compound & symmetry & method & modulus of rigidity [GPa] & E [GPa] \\
\hline
orthorhombic CaHf2O6Sr & Pmc2_1, No. 26 & r2SCAN & 98 & 246 \\
orthorhombic Ni2Pd4Sc & Cmmm, No. 65 & PBEsol & 69 & 184 \\
rhombohedral NO3ScY2 & R3m, No. 160 & r2SCAN & 77 & 200 \\
trigonal Ca2CuSn2Zn & P3m1, No. 156 & r2SCAN & 35 & 86 \\